Simulation summary

r²SCAN+rVV10 run on AuInMoS4 in P-1 finished: mass density = 5.81 g cm⁻³, energy of cohesion = 4.20 eV/atom
r2SCAN run on NaPdZn in No. 62 finished: magnetic moment = 0.00 Bohr magnetons per atom